Computed values

According to r2SCAN+rVV10, an unsupported 6-cation-layer Hf0.5Zr0.5O2 (101) slab cleaved from the tetragonal P42/nmc phase (indexed on a 3.6 × 3.6 × 5.2 Å cell, Hf and Zr in alternate planes, bare, 2 Nd for Hf and 1 O vacancy per 45 Å² cell, dopants in the outermost cation layer) (remark: not checked against measurements; the doped film is only metastable) has an effective coordination number averaged over Nd sites of 6.6, a mean Nd–ligand bond length of 2.402 Å, a mean net atomic charge of Nd from Bader analysis of 2.17 e, a shortest Nd–Nd distance of 3.55 Å, a d_min(Nd–V_O) of 4.10 Å and a change in bond vectors far from the dopant atoms (mean) of 0.02 Å.